Calculated properties

Within RPBE, a (0001)-oriented surface of hexagonal perovskite Ba₃MgRu₂O₉ (slab: large) is found to have a ΔE_H (RPBE) of -0.70 eV, a CH₃ adsorption energy (RPBE) of 0.63 eV and an E_ads(H) − E_ads(CH₃) (RPBE) of -1.33 eV.